Computed values

amorphous SiO2 with 4.1 OH/nm², HfCl4 adsorbed on a full inhibitor layer of butyl(dimethylamino)dimethylsilane (bound by SiMe2(nBu)(NMe2) + H* → SiC6H15* + C2H7N; 2.1 per nm²), slab cell with a surface area of 1.45 nm²
functional: transition-state theory on ωB97M-V//r²SCAN+rVV10
remark: not checked against measurements; one patch of a glass that a learned potential made; the slab has a lower form; with estimated vibrations
Arrhenius activation energy for molecular desorption (250 °C): 0.96 eV
log10 of the first-order rate constant for molecular desorption in s⁻¹ at 150 °C: 5.9
log10 of the first-order rate constant for molecular desorption in s⁻¹ at 250 °C: 8.1
log10 of the first-order rate constant for molecular desorption in s⁻¹ at 350 °C: 9.5

amorphous Si3N4 with 4.3×10¹⁴ cm⁻² NH2 and 4.3×10¹⁴ cm⁻² NH, MoO2Br2 adsorbed on a full inhibitor layer of acetic acid (bound by AcOH + NH2* → C2H3O2* + NH3; 4.3 per nm²), slab cell with a surface area of 1.16 nm²
functional: transition-state theory on optB88-vdW//r²SCAN+rVV10
remark: not checked against measurements; one patch of a glass that a learned potential made; the slab has a lower form; with estimated vibrations
Arrhenius activation energy for molecular desorption (400 °C): 1.01 eV
log10 of the first-order rate constant for molecular desorption in s⁻¹ at 250 °C: 7.9
log10 of the first-order rate constant for molecular desorption in s⁻¹ at 400 °C: 10.1
log10 of the first-order rate constant for molecular desorption in s⁻¹ at 550 °C: 11.5